AgNCO (Pm) by SOGGA (remark: doubtful: it includes the strain energy of another functional's geometry) => energy relative to the Cmcm order 56.83 meV/atom